Formula	Case	Method	Remark	⁷¹Ga quadrupolar coupling constant C_Q [MHz]
amorphous In-Ga-Zn-O (In:Ga:Zn = 1:4:1)	Ga atom (bonded to 5 O; 2.63 Å from the defect) at an O vacancy (charge +2; the missing O was bonded to 2 Ga and 1 Zn; nearest metals Ga at 1.9 Å, Zn at 2.1 Å, Ga at 2.6 Å, Ga at 3.4 Å and Ga at 3.4 Å)	LAK on r2SCAN geometries	such values missed their lab check; a learned potential made the glass; includes a lasting rearrangement of the glass	16.1